{"compound": "HfMo₆P₄", "space_group": "P-6m2", "system": "at 6 gigapascals", "method": "PBEsol", "density of states within about 0.4 eV of the Fermi level [states/eV per atom]": 0.644}
{"compound": "SrCaFeGeO₆", "space_group": "I-4m2", "method": "r²SCAN", "volume [Å³ per atom]": 11}
{"compound": "AgCoI₄", "space_group": "C2", "method": "r²SCAN", "largest spin moment on one atom [μB]": 2.369}
{"compound": "SrPbMgH₆", "space_group": "P3m1", "method": "WC", "electron effective mass [electron masses]": 0.29}
{"compound": "Ti₄Rh₄As₃P", "space_group": "Pm", "method": "PBEsol", "volume [Å³ per atom]": 14}
{"compound": "Ir₃NiGa₂", "space_group": "P-3m1", "method": "r²SCAN", "formation energy [eV per atom]": -0.3}
{"compound": "Mg3HgSe4", "space_group": "Pmm2", "method": "SevenNet-l3i5 (machine-learned potential)", "bulk modulus [GPa]": 43}
{"compound": "BaPbSn₂O₆", "space_group": "Amm2", "method": "HSE06@PBE", "calculated smallest direct gap [eV]": 2.782}